We ran MS-PBEl on cubic NiInSn (space group F-43m) and found that its density of electronic states g(E) within roughly 0.2 eV on either side of the Fermi level is 0.350 states/eV per atom and its mean carrier speed at the Fermi energy is 9.797 10⁵ m/s.
When a free-standing 2D crystal of SnGeTe$_4$ is calculated with r²SCAN (remark: doubtful), the density of electronic states g(E) within roughly 0.2 eV on either side of the Fermi level is 0.524 states/eV per atom.
When trigonal NbPt$_2$SSe$_5$ (space group P3m1) (at 3 GPa) is calculated with rev-vdW-DF2, the density of electronic states g(E) within roughly 0.2 eV on either side of the Fermi level is 0.377 states/eV per atom.
When cubic AgPd$_2$Zn (space group Fm-3m) is calculated with r²SCAN, the density of electronic states g(E) within roughly 0.2 eV on either side of the Fermi level is 0.193 states/eV per atom.
We ran LDA on hexagonal NbS$_2$ (niobium(IV) sulfide) (space group P-6m2) (at 1 GPa) and found that its density of electronic states g(E) within roughly 0.2 eV on either side of the Fermi level is 0.902 states/eV per atom and its mean carrier speed at the Fermi energy is 2.469 10⁵ m/s.
When orthorhombic Ca$_2$LaPt$_2$PdGe$_3$ (space group Amm2) is calculated with r²SCAN, the density of electronic states g(E) within roughly 0.2 eV on either side of the Fermi level is 0.482 states/eV per atom, the Voigt–Reuss–Hill shear modulus is 37.61 GPa, the polycrystalline Young's modulus (Hill) is 99.32 GPa, the Poisson's ratio from the Hill-averaged bulk and shear moduli is 0.321, the polycrystalline longitudinal sound velocity is 4.092 km s⁻¹ and the shear sound speed (polycrystalline) is 2.104 km s⁻¹.
When orthorhombic CuO$_2$F (space group C222$_1$) is calculated with WC, the density of electronic states g(E) within roughly 0.2 eV on either side of the Fermi level is 0.188 states/eV per atom.
When trigonal Ga$_3$TiSn$_2$N$_2$ (space group P3m1) (at the lattice parameters of Sc$_3$TiSn$_2$N$_2$) is calculated with r2SCAN+SOC, the density of electronic states g(E) within roughly 0.2 eV on either side of the Fermi level is 0.312 states/eV per atom.
We ran SCAN+rVV10 on hexagonal TiFeSi (space group P6$_3$/mmc) and found that its density of electronic states g(E) within roughly 0.2 eV on either side of the Fermi level is 0.753 states/eV per atom.
We ran PBEsol+SOC on Cr3Fe (space group Pm-3n) (remark: doubtful) and found that its density of electronic states g(E) within roughly 0.2 eV on either side of the Fermi level is 1.629 states/eV per atom.
We ran GGA-PBEsol on La4InTe2S (space group I4/mmm) and found that its density of electronic states g(E) within roughly 0.2 eV on either side of the Fermi level is 0.458 states/eV per atom.
When tetragonal ScTi$_2$InN (space group P4/mmm) is calculated with BEEF-vdW, the density of electronic states g(E) within roughly 0.2 eV on either side of the Fermi level is 0.936 states/eV per atom, the Voigt–Reuss–Hill shear modulus is 63.43 GPa, the polycrystalline Young's modulus (Hill) is 164.2 GPa, the single-crystal elastic constant C11 is 208.0 GPa, the single-crystal elastic constant C12 is 130.4 GPa and the single-crystal elastic constant C13 is 76.65 GPa.
We ran LDA on rhombohedral Sr$_2$PtNiO$_6$ (space group R-3) and found that its density of electronic states g(E) within roughly 0.2 eV on either side of the Fermi level is 0.605 states/eV per atom.
We ran GGA-PBEsol on EuGe2-type barium silicide and found that its density of electronic states g(E) within roughly 0.2 eV on either side of the Fermi level is 0.364 states/eV per atom and its mean carrier speed at the Fermi energy is 5.924 10⁵ m/s.
We ran LDA on hcp elemental ruthenium ((0001)-plane biaxial strain: -1.6%) and found that its density of electronic states g(E) within roughly 0.2 eV on either side of the Fermi level is 0.725 states/eV per atom, its mean carrier speed at the Fermi energy is 7.507 10⁵ m/s and its average of the two in-plane principal stresses (tension taken as positive) is -13.21 GPa.
When W2CoNiAl4 (space group P4mm) is calculated with PBEsol+SOC, the density of electronic states g(E) within roughly 0.2 eV on either side of the Fermi level is 0.547 states/eV per atom.
We ran GGA-PBEsol on cubic TiAl$_7$ (space group Fm-3m) ((001)-plane biaxial strain: +1%) and found that its density of electronic states g(E) within roughly 0.2 eV on either side of the Fermi level is 0.656 states/eV per atom, its strain-induced change in total energy is 1.386 meV/atom and its average of the two in-plane principal stresses (tension taken as positive) is 1.416 GPa.
When trigonal Mn$_5$W$_4$ (space group P-3m1) is calculated with MS-PBEl, the density of electronic states g(E) within roughly 0.2 eV on either side of the Fermi level is 0.797 states/eV per atom, the spin polarization ratio near the Fermi energy is -11.20 % and the highest spin moment of any atom is 1.440 μ_B.
When tetragonal V$_8$Pt (space group I4/mmm) is calculated with GGA-PBEsol, the density of electronic states g(E) within roughly 0.2 eV on either side of the Fermi level is 1.011 states/eV per atom, the Voigt–Reuss–Hill shear modulus is 73.66 GPa, the polycrystalline Young's modulus (Hill) is 198.4 GPa, the single-crystal elastic constant C11 is 345.4 GPa, the single-crystal elastic constant C12 is 153.0 GPa and the single-crystal elastic constant C13 is 161.8 GPa.
We ran LDA on WC-type niobium(III) nitride ([1-100], [0001] shear strain component = +1.5%) and found that its density of electronic states g(E) within roughly 0.2 eV on either side of the Fermi level is 0.130 states/eV per atom.
When monoclinic Ta$_2$Nb$_2$CN$_3$ (space group Cm) (uniaxial [100] strain of -3%, laterally clamped) is calculated with r²SCAN, the density of electronic states g(E) within roughly 0.2 eV on either side of the Fermi level is 0.298 states/eV per atom and the longitudinal stress in uniaxial tension (+) or compression (−) is -20.91 GPa.
We ran HSE on orthorhombic La$_2$Au$_4$Zn$_2$AlGa (space group C222) ([100], [010] shear strain component = +1.8%) (remark: doubtful: the k-mesh, or the interpolation on it, may be too coarse) and found that its density of electronic states g(E) within roughly 0.2 eV on either side of the Fermi level is 0.541 states/eV per atom.
We ran vdW-DF2 on tetragonal TiTe$_3$ (titanium tritelluride) (space group P4/mmm) ((110)-plane biaxial strain: -2%) and found that its density of electronic states g(E) within roughly 0.2 eV on either side of the Fermi level is 0.747 states/eV per atom, its mean carrier speed at the Fermi energy is 5.223 10⁵ m/s, its spin polarization ratio near the Fermi energy is 58.60 % and its highest spin moment of any atom is 1.981 μ_B.
We ran r²SCAN on rhombohedral CuCrTe$_2$ (space group R-3m) (at 2 GPa) and found that its density of electronic states g(E) within roughly 0.2 eV on either side of the Fermi level is 0.107 states/eV per atom, its spin polarization ratio near the Fermi energy is 88.24 % and its highest spin moment of any atom is 3.213 μ_B.
We ran SOGGA11 on MnFe3Co2Pd2 (space group Amm2) (at 15 GPa) (remark: doubtful) and found that its density of electronic states g(E) within roughly 0.2 eV on either side of the Fermi level is 1.111 states/eV per atom, its spin polarization ratio near the Fermi energy is 1.28 % and its highest spin moment of any atom is 2.291 μ_B.
When cubic W$_3$Au (space group Pm-3n) is calculated with r²SCAN, the density of electronic states g(E) within roughly 0.2 eV on either side of the Fermi level is 0.657 states/eV per atom.
We ran GGA-PBEsol on hexagonal MoRuCo (space group P6$_3$/mmc) (at the lattice parameters of TaRuCo) (remark: doubtful: the average over energy may be far from the value at the Fermi level itself, and can even change the other way) and found that its density of electronic states g(E) within roughly 0.2 eV on either side of the Fermi level is 0.715 states/eV per atom.
When TaIrCoCu (space group F-43m) is calculated with MS-PBEl, the density of electronic states g(E) within roughly 0.2 eV on either side of the Fermi level is 0.320 states/eV per atom and the mean carrier speed at the Fermi energy is 3.005 10⁵ m/s.
We ran r²SCAN on trigonal MnCu$_4$In$_3$ (space group P3m1) and found that its density of electronic states g(E) within roughly 0.2 eV on either side of the Fermi level is 0.354 states/eV per atom, its spin polarization ratio near the Fermi energy is -5.32 % and its highest spin moment of any atom is 4.029 μ_B.
We ran LDA on orthorhombic CoPt$_2$Cu$_3$ (space group Pmmm) ((001)-plane biaxial strain: +1.5%) and found that its density of electronic states g(E) within roughly 0.2 eV on either side of the Fermi level is 0.738 states/eV per atom, its spin polarization ratio near the Fermi energy is -45.28 %, its highest spin moment of any atom is 1.775 μ_B, its MAE density (easy axis if positive) is 1.291 MJ/m³, its m$_L$ (most magnetic element) is 0.013 μ_B and its strain-induced change in total energy is 6.179 meV/atom.
When PtCu6 (space group R-3) is calculated with WC, the density of electronic states g(E) within roughly 0.2 eV on either side of the Fermi level is 0.313 states/eV per atom.
We ran GGA-PBEsol on orthorhombic AgTeS$_2$ (space group Pmn2$_1$) (at 2 GPa) and found that its density of electronic states g(E) within roughly 0.2 eV on either side of the Fermi level is 0.253 states/eV per atom.